Simulation summary

Crystal; Space group; Case; Functional; Remark; Result; experiment
LiCuAl2S4; I-4; -; DD-PBE0; -; computed bandgap 3.86 eV; -
tetragonal FeCo₄; I4/m; -; PBEsol+DMFT; -; "largest lasting magnetic moment of any d shell in the paramagnetic regime 1.598 μB; instantaneous d-shell moment (maximum over sites) 2.290 μB; m*/m_band 2.352"; -
hexagonal Fe₃Ru; P6₃/mmc; -; SevenNet-0 (machine-learned potential); -; ΔHf -0.06 eV per atom; -
K2CAs2; C2/m; -; PET-OMAD-S (machine-learned potential); -; ΔHf 0.09 eV per atom; -
rhombohedral Nb₃TaTiMo₂; R-3m; m/n superlattice, m = 2, n = 2; GGA-PBEsol; -; volume 16.6 Å^3/atom; -
tetragonal SrMg₂InO; P4/mmm; -; r²SCAN; -; ΔHf -1.09 eV per atom; -
orthorhombic Ti₃SnN; Cmcm; -; SevenNet-0 (machine-learned potential); -; bulk modulus B0 137 GPa; -
InSe; Pnnm; -; GGA-PBEsol; doubtful: it relaxed to a cell whose proportions differ from the given one's by over 8%; computed bandgap 0.22 eV; InSe (phase not stated): band gap 1.2 eV